Calculated properties

[r²SCAN on HSE06 geometries] diamond cubic silicon, Al_Si-Te_Si complex, charge 0, spin 1/2, about C3v symmetry, nucleus: Al with 3 Si at 2.40 Å and 1 Te at 2.69 Å, part of the defect, 4.27 Å from the atom with the most spin (remark: the cell is far too small for this state): ²⁷Al nuclear quadrupole coupling constant (NQCC) = 19.3 MHz, site spin magnetisation (Voronoi-cell integration) = 0.015 electrons